HSE06 hybrid DFT gives MgCO3 (P321) (+2% uniaxial strain along [0001]) a theoretical smallest direct gap of 7.180 eV.
r2SCAN meta-GGA predicts that SnO2 (Ibam) has a static dielectric constant of 8.8. Experimentally, SnO2 (P42/mnm) has a static permittivity of 12.5.
HSE06 hybrid DFT predicts that Al3In3NP5 (P3m1) (pressurized to 3 GPa) has a theoretical band gap of 0.36 eV.
PET-MAD-S 1.6 (machine-learned potential) gives Ag2AsCs4P (Amm2) a formation energy of -0.45 eV per atom.
PBEsol on HSE06 bands + spin-orbit coupling predicts that CInOSc (R-3m) has an electron mobility at 300 K (mean over directions) of 233.1 cm²/(V s), an electron mobility at 300 K (in the basal plane) of 161.8 cm²/(V s), an electron mobility at 300 K (along c) of 375.7 cm²/(V s), a hole mobility at 300 K (mean over directions) of 150.2 cm²/(V s) and a hole mobility at 300 K (in the basal plane) of 224.8 cm²/(V s).
MACE-MPA-0 (machine-learned potential) predicts that Fe7Al2 (P-3m1) (+3.6% biaxial strain in the (0001) plane) (remark: without LO-TO splitting) has a highest zone-center phonon of 329 cm⁻¹.
optB88-vdW predicts that Ga2MnTi (P4/mmm) has a magnetic moment of 0.59 μB per atom.
SOGGA gives LaScTe (P4/nmm) a formation energy of -1.02 eV per atom.